Computed values

r2SCAN meta-GGA run on Na3Cd2IrO6 [C2/m] finished: formation enthalpy = -1.38 eV per atom
r2SCAN meta-GGA run on Zr2WB6 [P6/mmm] finished: computed bandgap = 0.00 eV
r2SCAN meta-GGA run on Ir6Zn5Si [Immm] finished: imaginary dielectric function ε_2 (interband only) at 0.5 eV = 54, imaginary dielectric function ε_2 (interband only) at 0.75 eV = 25, imaginary dielectric function ε_2 (interband only) at 1 eV = 12, imaginary dielectric function ε_2 (interband only) at 1.25 eV = 8.1, imaginary dielectric function ε_2 (interband only) at 1.5 eV = 6.8, imaginary dielectric function ε_2 (interband only) at 2 eV = 11
HSE06 hybrid DFT run on Cs4P2Se6·4H2O [Pnnm] finished: computed bandgap = 2.73 eV
r2SCAN meta-GGA run on Pt3Ni [No. 62] finished: electron occupation of the 3d subshell per nickel atom = 8.7, centre of gravity of the occupied Ni 3d states with respect to the Fermi energy = -2.24 eV, electron occupation of the 5d subshell per platinum atom = 9.0, centre of gravity of the occupied Pt 5d states with respect to the Fermi energy = -3.54 eV
r2SCAN meta-GGA run on Ag2ZrB2O6 [No. 12] finished: formation enthalpy = -2.20 eV per atom
r2SCAN meta-GGA run on Ni2MgSi2 [No. 139] finished: reflectivity (450 nm) = 41 %, reflectivity (550 nm) = 62 %, reflectivity (633 nm) = 67 %, reflectivity (650 nm) = 68 %
r2SCAN+U run on PtFeLi4O6 [No. 5] finished: average Li Bader charge = 0.90 e, average Fe Bader charge = 1.91 e, average Pt Bader charge = 1.63 e, average O Bader charge = -1.19 e
r2SCAN meta-GGA run on UTl6O6 [No. 148] finished: formation enthalpy = -1.56 eV per atom
r2SCAN meta-GGA run on SnSr3Ge3 [No. 63] finished: volume = 28.0 A^3/atom
r2SCAN meta-GGA run on AlGa5Y [No. 123] finished: electronic DOS at the Fermi energy = 0.35 per eV per atom
r2SCAN meta-GGA run on CaLa4Co [P21/m] finished: NN La–Co separation = 2.66 Å, NN Ca–La separation = 3.63 Å